α-cristobalite SiO2(101) surface with 4.9 single silanol groups/nm², reaction O-H* + GaCl3 → O-GaCl2* + HCl (first ligand exchange), 1.63 nm² supercell | transition-state theory on HSE06-D3(BJ)//r2SCAN+rVV10 (remark: r2SCAN+rVV10 missed its lab check on barriers) | log10 of the rate of crossing the barrier in s⁻¹ (from the gas at 1 Torr, per free site, 400 °C): 4.2 | log10 of the rate constant of crossing the barrier in s⁻¹ (from the adsorbed state, 100 °C): 2.3 | log10 of the rate constant of crossing the barrier in s⁻¹ (from the adsorbed state, 200 °C): 4.4 | log10 of the rate constant of crossing the barrier in s⁻¹ (from the adsorbed state, 300 °C): 5.8 | log10 of the rate constant of crossing the barrier in s⁻¹ (from the adsorbed state, 400 °C): 6.8
Si(100)-(2×1):H with one H on each dimer atom, etch step Cl2(g) → Cl (held as an anion, near the surface but with no covalent bond to it) + Cl (on its neighbour Si), with the surface's Si-Si parted (the first reaction of Cl2 near the Si-Si back bond of (*Si)2(*SiH)SiCl), 1.18 nm² surface cell | transition-state theory on r2SCAN+rVV10 (remark: this method missed its lab check on barriers; a lower path may exist; a structure isn't fully relaxed; another bond may react more easily) | log10 of the rate of crossing the barrier in s⁻¹ (from the gas at 1 Torr, per free site, 25 °C): -2.7 | log10 of the rate of crossing the barrier in s⁻¹ (from the gas at 1 Torr, per free site, 250 °C): -0.4 | log10 of the rate of crossing the barrier in s⁻¹ (from the gas at 1 Torr, per free site, 600 °C): 1.0 | log10 of the rate constant of crossing the barrier in s⁻¹ (from the adsorbed state, 25 °C): 3.1 | log10 of the rate constant of crossing the barrier in s⁻¹ (from the adsorbed state, 250 °C): 7.0 | log10 of the rate constant of crossing the barrier in s⁻¹ (from the adsorbed state, 600 °C): 9.1
hydrogen-terminated Ge(001)-2×1 surface, reaction SnCl2(g) + H* → SnHCl2* (insertion in a surface bond) at a surface Ge atom, 2.56 nm² surface cell | transition-state theory on r2SCAN+rVV10 (remark: not checked against measurements; a lower path may exist) | log10 of the rate of crossing the barrier in s⁻¹ (from the gas at 1 Torr, per free site, 300 °C): -4.9 | log10 of the rate of crossing the barrier in s⁻¹ (from the gas at 1 Torr, per free site, 400 °C): -3.9 | log10 of the rate of crossing the barrier in s⁻¹ (from the gas at 1 Torr, per free site, 500 °C): -3.2 | log10 of the rate constant of crossing the barrier in s⁻¹ (from the adsorbed state, 300 °C): 0.5 | log10 of the rate constant of crossing the barrier in s⁻¹ (from the adsorbed state, 400 °C): 2.3 | log10 of the rate constant of crossing the barrier in s⁻¹ (from the adsorbed state, 500 °C): 3.7
β-Si3N4(0001) with 6.0 NH2 and 6.0 NH per nm², etch step (*N)2SiF2 + HF(g) → (*N)SiF3 + *NH (HF breaking the Si-N back bond; once the site has reacted with 1 HF; the site also has a dative bond to *NH2), 1.50 nm² cell | transition-state theory on ωB97M-V//r2SCAN+rVV10 (remark: r2SCAN+rVV10 missed its lab check on barriers; a higher saddle may lie on the way) | log10 of the rate of crossing the barrier in s⁻¹ (from the gas at 1 Torr, per free site, 250 °C): -0.8 | log10 of the rate of crossing the barrier in s⁻¹ (from the gas at 1 Torr, per free site, 600 °C): 0.5 | log10 of the rate constant of crossing the barrier in s⁻¹ (from the adsorbed state, 25 °C): -5.3 | log10 of the rate constant of crossing the barrier in s⁻¹ (from the adsorbed state, 250 °C): 2.4 | log10 of the rate constant of crossing the barrier in s⁻¹ (from the adsorbed state, 600 °C): 6.5